## Gd2MoC2 (space group Pnma)
PBE+U results
energy of formation: -0.2 eV/atom

## Ga2NP (space group P3m1)
DFT (PBE) results
energy of formation: -0.2 eV/atom

## cubic scandium nitride, +1.6% biaxial strain in the (001) plane
PET-MAD-S 1.6 (machine-learned potential) results
lowest optical phonon at the zone centre (negative if imaginary): 317.2 cm⁻¹

## Cr2OSI2 (space group Pmm2), at 1 GPa
DFT-LDA results
largest spin moment on one atom: 3.224 μB

## Li4NbCo3O8 (space group R-3m)
PBE+U results
largest spin moment on one atom: 2.806 μB

## ordered PtS0.5Se1.5 (space group P2/m), -1.5% uniaxial strain along [010]
PBE+D3(BJ) results
lattice constant a: 6.478 Å
lattice constant b: 3.664 Å
lattice constant c: 9.667 Å
density: 9.540 g/cm³
mean distance to the nearest neighbour: 2.462 Å
shortest distance from S to its first shell of neighbours: 2.416 Å

## RhCo11 (space group Pmm2)
MACE-MPA-0 (machine-learned potential) results
shear modulus (Hill average): 94.17 GPa
Young's modulus (Hill average): 244.5 GPa
Poisson's ratio (Hill average): 0.298
longitudinal speed of sound in a polycrystal: 5.957 km/s
transverse speed of sound in a polycrystal: 3.194 km/s
elastic Debye temperature: 473.8 K

## NaAg4Br5 (space group C2/m)
GFN1-xTB (tight binding) results
bulk modulus: 44 GPa

## dolomite-type CaB2SnO6
HSE06@PBE results
theoretical band gap: 5.5 eV

## AuInSTe (space group R3m)
PBE+D3(BJ) results
energy of formation: -0.2 eV/atom

## Mg3SiGe2N6 (space group P31m), P31m order with 33% unlike pairs
DFT (PBEsol) results
density: 3.942 g/cm³
mean distance to the nearest neighbour: 1.838 Å
lattice constant a: 5.487 Å
lattice constant c: 10.67 Å

## La2WTe6 (space group R-3), at 1.5 GPa
DFT (PBE) results
theoretical band gap: 0.0 eV

## ordered W0.75Mo0.25O3 (space group I4mm), -2.4% uniaxial strain along [110]
HSE06@PBE results
theoretical smallest direct gap: 1.976 eV

## Sn2ZnS3 (space group P3m1)
DFT (PBE) results
energy of formation: -0.4 eV/atom

## SnCdS2 (space group P4mm), at 1.5 GPa
rev-vdW-DF2 results
theoretical band gap: 0.0 eV

## ordered InP0.5Sb0.5 (space group P3m1)
WC results
remark: doubtful
density of states within about 0.2 eV of the Fermi level: 0.054 states/eV per atom